ωB97M-V/SMD//B3LYP-D4 run on reaction in which ClO⁻ in water oxidizes the silicon–silicon bond of the Si model cluster SiH(SiH3)2-SiH3, one-step oxidation pathway at c_etchant = 1 M, model with 3 additional explicit H₂O (remark: this method missed its lab check) finished: G(reactant complex) − G(separated reactants) at 25 °C = 36.9 kJ/mol, Gibbs energy of the transition state relative to the separated reactants (2 Si-O bonds form, Si-Si breaks and O-Cl breaks, 25 °C) = 55.6 kJ/mol, ΔG(separated reactants → product complex) at 25 °C = -444.7 kJ/mol
HSE run on monoclinic ZrO2 (P21/c, No. 14), (C_O–V_O) defect complex, charge -1, spin 1/2, on the O site with 4 Zr at a mean 2.21 Å and the O site with 3 Zr at a mean 2.09 Å, about C1 symmetry, nucleus: C with 4 Zr at 2.10 to 2.19 Å, part of the defect, 4.38 Å from the atom with the most spin finished: isotropic HFCC for ¹³C = -0.62 MHz, axial component b of the carbon-13 hyperfine tensor (A∥ = a + 2b) = 3.33 MHz, site spin magnetisation (Voronoi-cell integration) = 0.045 electrons, p-projected spin magnetization within the atom's PAW sphere = 0.009 electrons
GGA-PBEsol run on zinc-blende-type AlN alloyed with Y at a cation fraction of 16.7%, zero stress, one Al40Y8N48 special quasirandom structure (SQS) (remark: not checked against measurements) finished: a-axis lattice constant = 4.514 Å
r2SCAN+rVV10//rev-vdW-DF2 run on reaction 3 RhCl(PF3)2(g) + 11/2 SiH3N(CH3)2(g) → Rh3Si4(s) + 6 PF3(g) + 11/2 CH3NCH2(g) + 3/2 SiCl2(g) + 11 H2(g) (remark: this method missed its lab check, putting depositions too far uphill) finished: ΔEel for the reaction = 4.31 eV, thermodynamic driving force as ΔG of reaction at 200 °C, each gas at 1 bar = -6.85 eV, thermodynamic driving force as ΔG of reaction at 300 °C, each gas at 1 bar = -8.81 eV, thermodynamic driving force as ΔG of reaction at 400 °C, each gas at 1 bar = -10.78 eV
LAK run on Be5Sc (P6/mmm, No. 191), relaxed using the r2SCAN functional finished: vF (Fermi-surface average) = 7.29 ×10⁵ m/s
ωB97X-D3(BJ) run on gaseous Mo(CO)4(PH3)⁻, doublet, anion of: tetracarbonyl(phosphine)molybdenum finished: net atomic charge of molybdenum in the Hirshfeld scheme = 0.05 e, minimum Hirshfeld charge on a single CO ligand = -0.29 e, Hirshfeld charge of the most positive CO ligand = -0.24 e, net Hirshfeld charge of the phosphine fragment = 0.02 e, Hirshfeld spin density on Mo = 0.36, minimum stockholder (Hirshfeld) spin population summed over C and O of one carbonyl ligand = -0.04
DLPNO-CCSD(T)/CBS//B3LYP-D4 plus ωB97M-V/SMD solvation run on the aqueous cleavage of the Si-Si bond of SiH2(SiH3)-SiH3 (a cluster model of silicon) by HF2⁻ with NH4⁺, 3 further explicit waters, etchant at 1 mol/L, its parts already together, associative path (remark: this method missed its lab check) finished: G(reactant complex) − G(separated reactants) at 25 °C = 30.2 kJ/mol, ΔG_TS1 vs. isolated reactants (Si–F bond making plus 2 H transfers, T = 25 °C) = 90.1 kJ/mol, ΔG(separated reactants → intermediate adduct) at 25 °C = 82.1 kJ/mol, TS2 free energy referenced to the infinitely separated reactants (Si–Si bond rupture and H transfer, 25 °C) = 108.9 kJ/mol, ΔG(separated reactants → product complex) at 25 °C = -49.4 kJ/mol
LC-ωPBE-D3(BJ)/SMD//B3LYP-D4 run on wet-etch step in which aqueous HF cleaves the Si-H bond on silicon (modeled as the cluster SiH(SiH3)2-H), explicit solvation by 3 further H2O, 1 mol dm⁻³ etchant, by an associative mechanism (remark: this method missed its lab check) finished: maximum Gibbs energy rise from the reactants or any minimum to a later transition state at 25 °C = 89.3 kJ/mol, log10(k_Eyring/s⁻¹) per bond at 25 °C with 1 mol/L etchant = -2.8